compound & case & theory & remark & result \\
\hline
gas-phase DEA reaction e⁻ + SI → S⁻ + I & - & PBE0-D3(BJ)//ωB97X-D3(BJ) & not checked against measurements & thermochemical onset at 0 K 0.27 eV \\
(Lu, Nb) co-doped monoclinic ZrO$_{2}$ (P21/c) with 3.12% Lu and 3.12% Nb on the cation sites & zero external stress, random alloy modelled by one Zr$_{30}$LuNbO$_{64}$ SQS & r2SCAN+rVV10 & - & effective CN of Lu 6.8; mean Lu bond length 2.223 Å; effective CN of Zr 6.7; mean Zr bond length 2.142 Å; effective CN of Nb 6.4; mean Nb bond length 2.043 Å \\
bixbyite indium(III) oxide & Ni replacing In, charge 0, spin 1/2, on the In site with 6 O at a mean 2.18 Å, about Ci symmetry & HSE06 & - & total spin-up minus spin-down population of the In atoms 0.01 electrons; total spin-up minus spin-down population of the Ni atoms 1.01 electrons; total spin-up minus spin-down population of the O atoms -0.03 electrons \\
single chlorine atom on the (0001) face of cobalt & - & transition-state theory on RPBE & the same calculation in r2SCAN+rVV10 missed its lab check on barriers & hop frequency per pathway in the easiest direction at 25 °C 1.1e+10 s⁻¹; hop frequency per pathway in the easiest direction at 100 °C 3.3e+10 s⁻¹; hop frequency per pathway in the easiest direction at 250 °C 1.2e+11 s⁻¹ \\
bare Ru(0001) & ordered monolayer of the sulfonic acid C18H38O3S (R-SO3H → RSO3* + ½ H2, R = octadecyl), 4.54 molecules per nm², 2 per cell & rev-vdW-DF2 & not checked against measurements & per-molecule reaction energy ΔE$_{r}$ (from the uncoated surface and gaseous reactant, ΔE$_{r}$ < 0 favorable) -3.25 eV; energy change per unit area on reaction of the gas with the uncoated surface (negative if energy is released) -14.8 eV/nm²; Φ$_{bare}$ 5.34 eV \\
reaction Mg(CF$_{3}$)Cl(g) + e⁻ → MgCl(g) + CF$_{3}$⁺(g) + 2e⁻ & - & ωB97M-V//ωB97X-D3(BJ) & not checked against measurements & thermochemical onset at 0 K 11.82 eV \\
gaseous RhMeCl⁻ & triplet, anion of: chloro(methyl)rhodium & PBE0-D3(BJ)//ωB97X-D3(BJ) & the singlet is spin-contaminated, so the true gap is probably about twice this & ΔE(triplet → singlet) excluding zero-point energy 0.29 eV \\
interstitial H in non-crystalline Sn-Zn oxide of metal ratio Sn:Zn = 1:2 & charge state +1, H forms a hydroxyl on an O with two Zn neighbours (2.04, 2.06 Å) and one Sn (2.29 Å), nearest other O 2.22 Å from H & r2SCAN & a learned potential made the glass; this method's wavenumbers just missed their lab check & harmonic O-H stretching frequency 3560 cm-1; oxygen–hydrogen bond length 0.977 Å; H Bader charge 0.59 e \\